Crystal	Space group	System	Theory	VBM depth below vacuum [eV]	experiment
(112̄0) ScInS₂ surface	R3̄m, rhombohedral	3.7 Å slab	PBEsol	5.41	-
SnS₂	R3̄m, rhombohedral	sheet, 1 monolayer	TASK	7.27	SnS2 (P-3m1): ionisation energy 6.44 eV (single crystal, 300 K, slight surface contamination, possible band bending, XPS)